Calculated properties

1. CdF2(111), reaction Cd* + 2 F* + H(Me2amd)(g) → Cd vacancy + CdF(Me2amd)(g) + HF(g) (Me2amd = N,N'-dimethylacetamidinate) at a top Cd atom (originally bonded to 7 F), 1.50 nm² cell: r2SCAN+rVV10 (remark: this method missed its lab check on which materials etch) overall reaction energy per removed atom 4.64 eV
2. gas-phase ion-pair formation e⁻ + NbCl4(NHtBu) → NbCl3(NHtBu)⁺ + Cl⁻ + e⁻: r2SCAN-D4//ωB97X-D3(BJ) (remark: not checked against measurements) thermochemical threshold Eth(0 K) 6.40 eV
3. diamond-cubic germanium, substitutional platinum atom, at the measured lattice, charge 0, atom: Ge with 1 Pt at 2.39 Å and 3 Ge at 2.44 to 2.49 Å, 2.4 Å from the defect: r2SCAN ΔSCF (remark: such values missed their lab check; the ground state's spin is unsure; one k-point can split like atoms by about 0.3 eV; less sure, as charge may have moved towards the hole) Ge 2p binding energy shift with respect to the pristine bulk -0.17 eV, final-state relaxation contribution to the Ge 2p BE shift from the perfect-lattice value -0.13 eV
4. hydroxylated m-ZrO2(-111) at a bridging OH coverage of 4.5 nm⁻², surface O atom (bonded to 2 Zr, and to Zr of the adsorbate; 0.3 Å below the adsorbate-free surface's top heavy atom) beside the adsorbed product of the step O-H* + O-Zr(C5H5)(NMe2)2* → (O)2Zr(C5H5)(NMe2)* + HNMe2 (earlier: ZrCp(NMe2)3 binds at O-H and loses NMe2 as HNMe2), surface coverage 0.75 nm⁻²: r2SCAN ΔSCF on r2SCAN+rVV10 geometries (remark: its lab check passed, but had no case like this; the product may have lower forms) O 1s core ionization energy (relative to the vacuum level of the surface with no adsorbate, calibrated using one experimental peak) 534.51 eV, O 1s CLS relative to the substrate component -0.15 eV, initial-state contribution to the O 1s core-level shift relative to the substrate peak -0.13 eV, O 1s XPS shift due to final-state effects, measured from the substrate's own peak -0.02 eV
5. cubic cadmium telluride, zirconium dopant on a cadmium site, net spin moment: 0 μB for charge +2, 1 μB for charge +1: HSE06 + one-dimensional multiphonon theory (remark: other routes probably dominate; such values missed their lab check badly, and real capture can be far faster) σn (direct multiphonon, 300 K, q = +2) 4.5e-23 cm², σn (direct multiphonon, 150 K, q = +2) 1.8e-24 cm², σn (direct multiphonon, 450 K, q = +2) 1.6e-22 cm², electron capture coefficient Cn at 300 K by direct multiphonon capture, initial charge state +2 1.7e-15 cm³/s, Eσ for electron capture near 300 K, initial charge state q = +2 0.10 eV
6. AlH(N(CH3)2)2 on the Al-terminated NiAl(100) surface: r2SCAN+rVV10//rev-vdW-DF2 (remark: the same calculation in rev-vdW-DF2 missed its lab check on binding energies) adsorption free energy in the harmonic approximation at 200 °C and 10 Pa -2.12 eV, adsorption free energy in the harmonic approximation at 300 °C and 10 Pa -1.80 eV, adsorption free energy in the harmonic approximation at 400 °C and 10 Pa -1.49 eV
7. gas-phase ligand-exchange reaction SiCl3CH3 + Al(CH3)3 → SiCl2(CH3)2 + Al(CH3)2Cl: ωB97M-V//ωB97X-D3(BJ) Eckart tunneling coefficient of the highest-lying transition state at 100 °C 1, Eckart tunneling coefficient of the highest-lying transition state at 200 °C 1, Eckart tunneling coefficient of the highest-lying transition state at 300 °C 1, Eckart tunneling coefficient of the highest-lying transition state at 400 °C 1
8. cuprite cuprous oxide, complex of a magnesium dopant on a copper site and a magnesium dopant on a copper site, in the q = +2 charge state: r2SCAN meta-GGA average partial charge from Bader analysis of 2 oxygen atoms 1.6 Å away from the defect center -1.31 e, average partial charge from Bader analysis of 2 oxygen atoms 2.5 Å away from the defect center -1.22 e, Bader charge on a single Cu atom at 2.8 Å from the defect centre 0.50 e, Bader charge on a single Cu atom at 3.0 Å from the defect centre 0.52 e, Cu QTAIM charge (single atom, 3.4 Å from the defect centre, lower-valued of 2 site types there) 0.39 e, partial charge q from Bader analysis of one Cu atom 3.4 Å away from the defect center, the higher in signed value of 2 types there 0.51 e
9. hafnium oxide (HfO2) in #29, complex of a scandium dopant on a hafnium site and a nitrogen dopant on an oxygen site, charge +1, spin 1/2, on the O site with 3 Hf at a mean 2.10 Å, about C1 symmetry, nucleus: N with 1 O at 1.39 Å, 1 Sc at 2.08 Å and 1 Hf at 2.19 Å, part of the defect and with the most spin: HSE06 hybrid DFT (remark: the electron may be partly the host's own) isotropic part of the nitrogen-14 hyperfine tensor 29.5 MHz, dipolar hyperfine coupling T of ¹⁴N (A∥ = A_iso + 2T) 40.0 MHz, ¹⁴N quadrupole coupling constant e²qQ/h -7.39 MHz, EFG asymmetry (Vxx − Vyy)/Vzz 0.49, site spin magnetisation (Voronoi-cell integration) 0.780 electrons, s-orbital spin population in the atom's PAW sphere 0.020 electrons
10. gaseous B(OiPr), name: isopropoxoboron: binary-encounter-Bethe (BEB) theory on G0W0 levels//ωB97X-D3(BJ) (remark: not checked against measurements) incident electron energy at maximum ionization cross section 77 eV
11. Mn diffusing along the (11-22)[1-100] STGB of hcp Ru: RPBE (remark: the same calculation in r2SCAN missed its lab check) Q along [1-100] (formation + migration) 3.84 eV, Q along [11-2-3] (formation + migration) 3.21 eV, activation energy in the easiest direction minus the bulk value -1.42 eV, effective boundary activation energy with segregation, Qgb + E_seg, minus the bulk activation energy (lowest-Q direction) -1.50 eV
12. cobalt interstitial in hydrogenated SiCN glass, 21 at.% hydrogen, charge state q = 0, lowest-energy site per supercell, averaged over supercells: HSE06 on r2SCAN geometries (remark: not checked against measurements; the glass is a bond-switching model; the guest binds to a flaw of the glass in some cells; the glass settled further in some cells) insertion energy relative to an isolated Co atom -2.65 eV
13. •Ga≡N3 defect near the interface of SiO2 on polar-face GaN, 0.7 Å into the GaN from interface 1, the Ga face, (0001), of GaN against SiO2, total charge 0, reaction: Ga• + H2 → Ga-H + H: RPBE (remark: one path at one site in one model; not checked against measurements) ΔE(∞), reactants and products each at infinite separation 1.58 eV
14. IGZO (InGaZnO4) in #10, complex of an indium monovacancy and a silicon dopant on a gallium site, with an ordered cation distribution, In sublattice site surrounded by 6 O at 2.19 Å on average, net spin moment 1 μB when the charge is -1 and 0 μB when it is -2: DD-r2SCAN (remark: such values missed their lab check) structural relaxation energy of the q = -1 state from the atomic positions of the q = -2 state 1.20 eV, mean number of phonons emitted (Huang–Rhys factor) on relaxing in charge state -1 from the charge -2 geometry 38, effective vibrational quantum ħΩ at charge -1 along the generalized coordinate Q between charge states -1 and -2 27 meV, structural relaxation energy of the q = -2 state from the atomic positions of the q = -1 state 1.32 eV, mean number of phonons emitted (Huang–Rhys factor) on relaxing in charge state -2 from the charge -1 geometry 37, effective vibrational quantum ħΩ at charge -2 along the generalized coordinate Q between charge states -1 and -2 32 meV
15. O vacancy in the interfacial region of orthorhombic HfO2(100) on amorphous SiO2, 5.8 Å into the orthorhombic HfO2 from interface 1, total charge 0, reaction: among the atoms of the O vacancy + H2, a step that breaks Hf-H and forms Hf-H and Hf-H: r2SCAN+rVV10 (remark: one path at one site in one model; a more direct path may be much lower; a doubtful saddle; no saddle lies above both ends; not checked against measurements) activation energy of the reverse reaction 0.88 eV
16. low-cristobalite SiO2(101) carrying 4.9 single (Q³) SiOH groups per 100 Å², reaction OH* + phenol → OPh* + H2O (surface group's replacement), 1.63 nm² surface cell: transition-state theory on r2SCAN+rVV10 (remark: not checked against measurements) log10 of the reaction rate per free site (s⁻¹) from the gas phase at 1 Torr and 100 °C -7.0, log10 of the reaction rate per free site (s⁻¹) from the gas phase at 1 Torr and 200 °C -5.6, log10 of the reaction rate per free site (s⁻¹) from the gas phase at 1 Torr and 300 °C -4.6, log10 of the reaction rate per free site (s⁻¹) from the gas phase at 1 Torr and 400 °C -3.9, log_10 k(100 °C) for barrier crossing by the adsorbed reactant (k in s⁻¹) -6.7, log_10 k(200 °C) for barrier crossing by the adsorbed reactant (k in s⁻¹) -2.7
17. reactant complex of the gas-phase ligand exchange Ti(N(CH3)2)4 + SiH2Cl2 → TiH(N(CH3)2)3 + SiHCl2N(CH3)2, in the singlet electronic state: PBE0-D3(BJ)//ωB97X-D3(BJ) (remark: not checked against measurements) 298 K enthalpy referenced to the isolated reactants -61.0 kJ mol⁻¹
18. gaseous Si(OMe)3, name: trimethoxosilicon: G0W0@ωB97X-D3(BJ)//ωB97X-D3(BJ) (remark: not checked against measurements) binding energy of occupied level 1 counted down from the HOMO, degenerate levels counted once 8.0 eV, binding energy of occupied level 2 counted down from the HOMO, degenerate levels counted once 11.0 eV, binding energy of occupied level 3 counted down from the HOMO, degenerate levels counted once 11.8 eV, binding energy of occupied level 4 counted down from the HOMO, degenerate levels counted once 12.0 eV, binding energy of occupied level 5 counted down from the HOMO, degenerate levels counted once 12.3 eV, binding energy of occupied level 6 counted down from the HOMO, degenerate levels counted once 12.8 eV
19. c-silicon, palladium at an interstitial site, electrically neutral: DFT (PBEsol) interatomic separation r(Pd-Si) for the 4 Si atoms closest to Pd 2.46 Å, Pd–Si distance (5th to 10th nearest Si atoms) 2.73 Å
20. Ge diffusion along the coincidence interface of Rh(111) with O-terminated α-quartz SiO2(0001), matched at 13:4 surface cells, rotated by 13.9°, SiO2 strained by -1.5% and -1.5%: DFT (PBEsol) (remark: the same calculation in r2SCAN missed its lab check; an idealized interface) energy barrier for migration along [-101] of the pair formed by Ge on a Rh site and a Rh vacancy 2.44 eV, energy barrier for migration along [1-21] of the pair formed by Ge on a Rh site and a Rh vacancy 2.44 eV
21. La_i in amorphous Ta39Al14N47, relaxed from the largest voids, site-averaged: RPBE on r2SCAN geometries (remark: not checked against measurements; a learned potential made the glass) heat of solution relative to bulk La 0.43 eV
22. MgO in Fm-3m, N on O's site next to Sc on Mg's site, charge 0, atom: Mg with 1 N at 2.10 Å and 5 O at 2.12 to 2.13 Å, 2.1 Å from the defect: r2SCAN meta-GGA ground-state q_Bader(Mg) 1.66 e, change in Mg Bader charge relative to the perfect crystal -0.01 e
23. Cl loss from SiH2Cl2* to give SiH2Cl* and Cl* on the Si-terminated (10-12) facet of TaSi2 already carrying 15.7 F adatoms per nm², 1.53 nm² surface supercell: optB88-vdW//rev-vdW-DF2 (remark: the same calculation in rev-vdW-DF2 missed its lab check on clean surfaces' barriers; the layer has a lower arrangement that the search missed; the surface itself rearranges; counts from the reactant's rearranged layer; the top may be too high, as its layer is in a higher form than the reactant's; the search may have missed a lower arrangement of the layer; may include a further rebuilding of the surface; it binds differently on the clean surface) transition-state energy relative to that on the clean surface, both referenced to the gas phase 3.06 eV
24. TaN in P-6m2, Os migration by the interstitial mechanism: r2SCAN meta-GGA Bader charge on Os at the saddle point -0.72 e, μ(Os) at the transition state 0 μB, defect relaxation volume in the saddle-point configuration 25.5 Å³, shortest Os-N interatomic distance at the saddle point 2.03 Å, shortest Os-Ta interatomic distance at the saddle point 2.34 Å